DFT results

Crystal & Space group & System & Method & Remark & Result \\
\hline
theta-aluminum(III) oxide & - & migration of the H interstitial, path: the lowest for long-range travel along one line, charge +1 & DFT (PBEsol) & not checked against measurements & migration barrier 0.18 eV; migration volume (positive if pressure raises the barrier) -1.6 Å³; slope of the migration barrier with tensile biaxial strain in the (001) plane 31 meV/%; slope of the migration barrier with tensile strain under uniaxial stress along [100] 15 meV/% \\
zinc-blende GaP & F-43m & C migration by the interstitial mechanism, path: the lowest for long-range travel, charge 0 & r2SCAN meta-GGA & not checked against measurements & migration barrier 0.83 eV; migration volume (positive if pressure raises the barrier) -0.5 Å³; slope of the migration barrier with tensile biaxial strain in the (001) plane (minimum over orientations) -117 meV/%; slope of the migration barrier with tensile biaxial strain in the (001) plane (maximum over orientations) 99 meV/%; slope of the migration barrier with tensile strain under uniaxial stress along [110] (minimum over orientations) -82 meV/%; slope of the migration barrier with tensile strain under uniaxial stress along [110] (maximum over orientations) 77 meV/% \\
diffusion of the Al vacancy in bulk CsCl-type RhAl & - & - & RPBE & not checked against measurements & migration barrier 1.95 eV \\
ferroelectric orthorhombic hafnium(IV) oxide & - & migration of the Mn interstitial, path: the lowest for long-range travel along one line, charge 0 & r2SCAN meta-GGA & a change of spin could lower the barrier; not checked against measurements & migration barrier 2.20 eV \\
the Al vacancy on Al-terminated Cmmm Al2Ti(001) & - & ideal cut, lowest-energy termination, with the a axis shorter than b & DFT (PBEsol) & the same calculation in r2SCAN missed its lab check on pure metals' adatoms; this ideal face wouldn't be stable in equilibrium & migration barrier (along [100]) 0.38 eV; activation energy of diffusion, formation plus migration (along [100], stoichiometric crystal at 300 °C) 0.99 eV; migration barrier (across [100]) 0.70 eV; activation energy of diffusion, formation plus migration (across [100], stoichiometric crystal at 300 °C) 1.32 eV \\
Al$_2$Ca & No. 227 & Ca–vacancy pair on the Al sublattice & DFT (PBEsol) & the same calculation in r2SCAN missed its lab check on diffusion in compounds & migration barrier 1.06 eV; activation energy of diffusion, formation plus migration (stoichiometric crystal at 300 °C) 3.69 eV \\
diffusion of the Si self-interstitial along the coincidence interface of Si-terminated CoSi2(111) with β-Si3N4(0001) & - & 4:1 coincidence cell, rotation angle 0°, Si$_3$N$_4$ strained by -1.2% and -1.2% & r2SCAN meta-GGA & this method missed its lab check; an idealized interface; the defect's lowest form includes an antisite, and might come apart & migration barrier (along [-101]) 2.43 eV; migration barrier (along [1-21]) 2.43 eV; migration barrier in the easiest direction minus the bulk's -0.60 eV; migration barrier in the easiest direction minus the bulk's, plus the segregation energy -1.28 eV \\
Al$_3$Li & No. 221 & Li–vacancy pair on the Al sublattice & DFT (PBEsol) & the same calculation in r2SCAN missed its lab check on diffusion in compounds & migration barrier 0.69 eV; activation energy of diffusion, formation plus migration (stoichiometric crystal at 300 °C) 1.84 eV \\
the Al adatom on Al-terminated fluorite PtAl2(111) & - & ideal cut, lowest-energy termination & DFT (PBEsol) & the same calculation in r2SCAN missed its lab check on pure metals' adatoms & migration barrier 0.93 eV; activation energy of diffusion, formation plus migration (stoichiometric crystal at 300 °C) 1.19 eV \\
α-quartz SiO2 & P3221 & N migration by the vacancy mechanism, path: the lowest for long-range travel along one line, on O's site, paired with a vacancy of O, charge -1 & r2SCAN meta-GGA & not checked against measurements & migration barrier 4.63 eV \\
fcc copper & - & Cu-vacancy-assisted migration of Cu-site Al, path: the lowest for long-range travel & DFT (PBEsol) & - & migration barrier 0.78 eV \\
diffusion of the Al vacancy along the coincidence interface of Al-terminated θ-CuAl2(001) with TiN(001) & - & 1:4 coincidence cell, rotation angle 0°, TiN strained by 0.3% and 0.3% & RPBE & the same calculation in r2SCAN missed its lab check; an idealized interface & migration barrier (along [010]) 0.46 eV; migration barrier (along [-100]) 0.46 eV; migration barrier in the easiest direction minus the bulk's -0.05 eV; migration barrier in the easiest direction minus the bulk's, plus the segregation energy -0.44 eV \\